{"formula": "reaction Cu(hfac)(vtms)* → Cu(vtms)* + hfac* on Al-terminated θ-CuAl2(001) precovered with 5.5 C2H5 per nm²", "case": "1.83 nm² cell, hfac: hexafluoroacetylacetonate, vtms: vinyltrimethylsilane, SiC5H12", "xc": "harmonic transition-state theory on r2SCAN+rVV10//rev-vdW-DF2", "remark": "the same calculation in rev-vdW-DF2 missed its lab check on clean surfaces' barriers; the surface itself rearranges; it may split as it lands; the layer rearranges into a higher form than its reference, and a lower one may exist; no saddle was found on the path; may be too fast, as any rise to the separated fragments isn't counted", "log₁₀ of the forward rate constant k_f (s⁻¹) at 200 °C": 4.8, "log₁₀ of the forward rate constant k_f (s⁻¹) at 300 °C": 5.9, "log₁₀ of the forward rate constant k_f (s⁻¹) at 400 °C": 6.8}
{"formula": "bond-breaking step HCOOH* → HCOO* + hydrogen adatom on iridium (111) with a preadsorbed CH2CHCH2 density of 2.9 nm⁻²", "case": "1.03 nm² cell", "xc": "harmonic transition-state theory on r2SCAN+rVV10//rev-vdW-DF2", "remark": "the same calculation in rev-vdW-DF2 missed its lab check on clean surfaces' barriers", "log₁₀ of the forward rate constant k_f (s⁻¹) at 200 °C": 12.5, "log₁₀ of the forward rate constant k_f (s⁻¹) at 300 °C": 12.6, "log₁₀ of the forward rate constant k_f (s⁻¹) at 400 °C": 12.6, "common logarithm of the rate constant of the back reaction in s⁻¹ per site, at 300 °C and unit coverages": 4.8}
{"formula": "the reaction Hf(cyclo[CCHCHCHCH])Cp(NH)Cl* → Hf(cyclo[CCHCHCHCH])(NH)Cl* + (Cp)* on Hf/N-terminated HfN(100)", "xc": "harmonic transition-state theory on r2SCAN+rVV10//rev-vdW-DF2", "remark": "the same calculation in rev-vdW-DF2 missed its lab check on barriers", "log₁₀ of the forward rate constant k_f (s⁻¹) at 200 °C": -2.3, "log₁₀ of the forward rate constant k_f (s⁻¹) at 300 °C": 0.4, "log₁₀ of the forward rate constant k_f (s⁻¹) at 400 °C": 2.2, "common logarithm of the rate constant of the back reaction in s⁻¹ per site, at 300 °C and unit coverages": -4.3}
{"formula": "reaction Al(CH3CH(CH2)CH3)2(CH3O)* → Al(CH3CH(CH2)CH3)(CH3O)* + CH3CH(CH2)CH3* on Al-terminated D023-ZrAl3(110)", "xc": "harmonic transition-state theory on r2SCAN+rVV10//rev-vdW-DF2", "remark": "the same calculation in rev-vdW-DF2 missed its lab check on barriers; no saddle, as the path falls straight to the products", "log₁₀ of the forward rate constant k_f (s⁻¹) at 200 °C": 12.9, "log₁₀ of the forward rate constant k_f (s⁻¹) at 300 °C": 12.9, "log₁₀ of the forward rate constant k_f (s⁻¹) at 400 °C": 12.9, "common logarithm of the rate constant of the back reaction in s⁻¹ per site, at 300 °C and unit coverages": 10.5, "reactive sticking coefficient at 300 °C (log10)": 0.0}